Calculated properties

Formula & System & Functional & Mean Ta-N bond length [Å] & Shortest intermolecular C-H contact [Å] & Shortest intermolecular N-H contact [Å] & Shortest intermolecular C-C contact [Å] \\
\hline
solid Ta(C5H7N2)5 (C5H7N2 has SMILES Cc1cc(C)[n-]n1) & molecular solid crystallizing in P21/c, primitive cell containing 4 formula units & rev-vdW-DF2 & 2.127 & 2.54 & 2.56 & 3.34 \\